Calculated properties

crystal & symmetry & system & method & remark & result \\
\hline
InGaZnO4 & P2/m & Ag on Ga's site, with its cations ordered, net spin 1 μB at charge +1 and 0 μB at charge 0 & DD-r2SCAN + one-dimensional multiphonon theory with HSE06 coupling & other routes probably dominate; such values missed their lab check badly, and real capture can be far faster & direct multiphonon capture cross-section at 300 K (hole capture at charge 0) 1e-16 cm² \\
quartz (SiO$_{2}$) & P3$_{2}$21, no. 154 & $\mathrm{Os_{Si}}$ defect, net spin moment: 2 μB for charge -2, 3 μB for charge -3 & HISS + one-dimensional multiphonon theory with HSE06 coupling & a lower electronic state was found; an unsure charge correction; the repulsion is overstated; such values missed their lab check badly, and real capture can be far faster & direct multiphonon capture cross-section at 300 K (electron capture at charge -2) 2.1e-23 cm² \\